Simulation summary

A neutral antimony vacancy (9-fold site) in SbZr (Cmcm) (36-atom simulation cell) was studied in HSEsol, where its mean density of states in a window of roughly ±0.4 eV centred on EF equals 0.462 states/eV per atom. An indium-for-tin substitution (site 5 of 6) in Ge₃SiSn₃ (Cm) (1 out of 18) was studied in DFT-PBEsol, where its mean density of states in a window of roughly ±0.4 eV centred on EF equals 0.120 states/eV per atom. Al₃Cu₄GaO₈ (C2/m) was studied in WC (remark: doubtful: it includes the strain energy of another functional's geometry), where its CuAlO₂–CuGaO₂ mixing energy (P63/mmc endmembers as reference) equals 6.633 meV per atom. Hg2SeTe (P-4m2) was studied in DFT (LDA), where its calculated E_gap equals 0.0 eV. Within DFT-PBEsol, a phosphorus-for-selenium substitution (site 2 of 2) in MgSe₂Zn (Pmc2₁) (1 out of 16) is found to have a ΔE_sub of 2.5 eV. Within DFT (LDA), a neutral barium vacancy in BaGeMg₄Si₂ (P4/mmm) (32-atom simulation cell) is found to have a mean density of states in a window of roughly ±0.4 eV centred on EF of 0.230 states/eV per atom. Within DFT (r2SCAN), a neutral nitrogen vacancy (site 1 of 2) in Hf₅N₆Sc (C2/m) (36-atom simulation cell) is found to have a mean outward relaxation of the nearest neighbours around the defect of 0.030 angstrom and a maximum host-atom displacement of 0.043 angstrom. AlGaInSb₃ (Amm2) was studied in HSE12, where its mean density of states in a window of roughly ±0.4 eV centred on EF equals 0.251 states/eV per atom. the Br₂Cr (001) surface (P4₂/mnm) (7.5-Å-thick slab) was studied in r2SCAN+rVV10, where its electron affinity χ equals 5.2 eV. Within rSCAN, a bismuth-for-manganese substitution in Cl₃FrMn (P6₃/mmc) (1 out of 6) is found to have a net magnetic moment of the simulation cell (spin only) of 24 μ_B and a largest on-site spin moment of 4.509 μ_B. the AlCrF₆ (112̄0) surface (R3̄) (5.0-Å-thick slab) was studied in DFT (r2SCAN), where its largest on-site spin moment equals 2.403 μ_B. Within MS1, Ga2Al2PSb3 (Cm) is found to have a calculated E_gap of 0.0 eV.